Computed values

r2SCAN predicts that Nb₈Zr(10-11) surface (space group R-3, rhombohedral) has an E_surf of 2.27 J m-2.
r2SCAN+U gives NiMgO₂ (space group Imma, orthorhombic) an E_form of -2.16 eV per atom.
r2SCAN+rVV10 predicts that ordered Hg₀.₇₅Zn₀.₂₅Au₂O₄ (space group P-4, tetragonal) has an atomic volume of 12.7 Å^3/atom.
r2SCAN+rVV10 gives the (311) facet of NF₃ (nitrogen trifluoride) (space group Fd-3, cubic) an E_surf of 0.03 J m-2.